Calculated properties

With HSE06, we obtain for a substitutional chlorine impurity (Cl_O) in low-density (4.75 g cm⁻³) amorphous InGaZnO4 (remark: a learned potential made the glass; not checked against measurements; some of its traps are shallow in r2SCAN, and may ionise in a larger cell) a transition energy E(+1/-1), standard deviation over sites of 0.20 eV.
With HISS, we obtain for an O vacancy in amorphous In-Ga-Zn oxide (In:Ga:Zn = 3:1:2) (remark: a learned potential made the glass; not checked against measurements; leaves out sites that trap nothing; some of its traps are shallow in r2SCAN, and may ionise in a larger cell) a transition energy E(+2/0), standard deviation over sites of 0.33 eV, a standard deviation over sites of the transition level ε(+2/0), including any exothermic hop at each charge of 0.38 eV and a std. dev. over sites of the (+2/0) charge-state transition level, both charges at a fixed site of 0.38 eV.
Calculations on nitrogen substituting for oxygen in amorphous indium gallium zinc oxide (In:Ga:Zn = 1:1:2) with HISS (remark: a learned potential made the glass; not checked against measurements, and a related check on crystals missed) yield a transition energy E(+1/-1), standard deviation over sites of 0.35 eV and an intersite standard deviation of the height of the (+1/-1) level above the top of the valence band of 0.34 eV.
Calculations on oxygen interstitial defect in a-In-Zn-O, In/Zn = 1/2 with HSE06 (remark: a learned potential made the glass; not checked against measurements, and a related check on crystals missed) yield a transition energy E(0/-2), standard deviation over sites of 0.25 eV and an intersite standard deviation of the height of the (0/-2) level above the top of the valence band of 0.23 eV.
With DD-PBE0, we obtain for substitutional N at the O site in amorphous Ga2O3 (remark: a learned potential made the glass; not checked against measurements, and a related check on crystals missed) a transition energy E(+1/-1), standard deviation over sites of 0.25 eV and an intersite standard deviation of the height of the (+1/-1) level above the top of the valence band of 0.28 eV.
Calculations on V_O in a-In-Ga-O (In:Ga = 1:1) with DD-PBE0 (remark: a learned potential made the glass; not checked against measurements; some of its traps are shallow in r2SCAN, and may ionise in a larger cell) yield a transition energy E(+2/0), standard deviation over sites of 0.44 eV, a standard deviation over sites of the transition level ε(+2/0), including any exothermic hop at each charge of 0.41 eV and a std. dev. over sites of the (+2/0) charge-state transition level, both charges at a fixed site of 0.37 eV.
With DD-PBE0, we obtain for interstitial H in amorphous Ga-Zn oxide (Ga:Zn = 1:1) (remark: a learned potential made the glass; not checked against measurements; some of its traps are shallow in r2SCAN, and may ionise in a larger cell) a transition energy E(+1/-1), standard deviation over sites of 0.16 eV and a standard deviation over sites of the transition level ε(+1/-1), including any exothermic hop at each charge of 0.15 eV.
Calculations on F on O's site in amorphous In-Ga-Zn oxide (In:Ga:Zn = 1:1:4) with r²SCAN (remark: a learned potential made the glass; not checked against measurements; some of its traps are shallow in r2SCAN, and may ionise in a larger cell) yield a transition energy E(+1/-1), standard deviation over sites of 0.28 eV.
Calculations on amorphous indium gallium zinc oxide (In:Ga:Zn = 1:3:2 in atomic ratio) with interstitial oxygen with DD-PBE0 (remark: a learned potential made the glass; not checked against measurements, and a related check on crystals missed) yield a transition energy E(0/-2), standard deviation over sites of 0.21 eV and an intersite standard deviation of the height of the (0/-2) level above the top of the valence band of 0.21 eV.
Calculations on H_O in a-InZnO (In:Zn = 1:5) with DD-PBE0 (remark: a learned potential made the glass; not checked against measurements; leaves out sites that trap nothing; some of its traps are shallow in r2SCAN, and may ionise in a larger cell) yield a transition energy E(+1/-1), standard deviation over sites of 0.34 eV and a standard deviation over sites of the transition level ε(+1/-1), including any exothermic hop at each charge of 0.34 eV.
With HSE06 (relaxed in HSE06), we obtain for an O vacancy holding one H in amorphous In-Ga-Zn oxide (In:Ga:Zn = 1:2:1) (remark: a learned potential made the glass; not checked against measurements; the RPA puts such levels lower in energy; some of its traps are shallow in r2SCAN, and may ionise in a larger cell) a transition energy E(+1/-1), standard deviation over sites of 0.32 eV and a standard deviation over sites of the transition level ε(+1/-1), including any exothermic hop at each charge of 0.29 eV.
Calculations on Cl on O's site in amorphous In-Zn oxide (In:Zn = 5:1) with r²SCAN (remark: a learned potential made the glass; not checked against measurements; some sites trap no further electrons; some of its traps are shallow in r2SCAN, and may ionise in a larger cell) yield a transition energy E(+1/-1), standard deviation over sites of 0.23 eV.
Calculations on interstitial H in amorphous Ga-Zn oxide (Ga:Zn = 1:2) with HSE06 (relaxed in HSE06) (remark: a learned potential made the glass; not checked against measurements; the RPA puts such levels lower in energy) yield an RMS deviation of the transition level E(+1/-1) from its site average (only the hydride considered at q = -1) of 0.16 eV.
With HSE06, we obtain for amorphous indium gallium zinc oxide (In:Ga:Zn = 2:3:1 in atomic ratio) with interstitial hydrogen (remark: a learned potential made the glass; not checked against measurements; the RPA puts such levels lower in energy; some of its traps are shallow in r2SCAN, and may ionise in a larger cell) a transition energy E(+1/-1), standard deviation over sites of 0.28 eV and a standard deviation over sites of the transition level ε(+1/-1), including any exothermic hop at each charge of 0.26 eV.
With HISS, we obtain for an O vacancy in amorphous In-Ga-Zn oxide (In:Ga:Zn = 2:1:3) (remark: a learned potential made the glass; not checked against measurements; leaves out sites that trap nothing; some of its traps are shallow in r2SCAN, and may ionise in a larger cell) a transition energy E(+2/0), standard deviation over sites of 0.40 eV, a standard deviation over sites of the transition level ε(+2/0), including any exothermic hop at each charge of 0.32 eV and a std. dev. over sites of the (+2/0) charge-state transition level, both charges at a fixed site of 0.34 eV.
Calculations on missing oxygen atom in amorphous In-Ga-Zn oxide with In, Ga and Zn in the atomic ratio 2:1:2 with HSE06 (remark: a learned potential made the glass; not checked against measurements; the RPA puts such levels lower in energy; leaves out sites that trap nothing; some of its traps are shallow in r2SCAN, and may ionise in a larger cell) yield a transition energy E(+2/0), standard deviation over sites of 0.40 eV, a standard deviation over sites of the transition level ε(+2/0), including any exothermic hop at each charge of 0.39 eV and a std. dev. over sites of the (+2/0) charge-state transition level, both charges at a fixed site of 0.29 eV.